With r2SCAN, we obtain for V5OsBeSi (Pmm2, no. 25) a density of 8.03 g/cm³, a cohesive energy of the solid of 5.39 eV per atom and a Fermi-level density of states of 0.89 per eV per atom.
With r²SCANh, we obtain for Ac2SeF4 (R-3m, no. 166) a net spin moment of 0.00 Bohr magnetons per atom.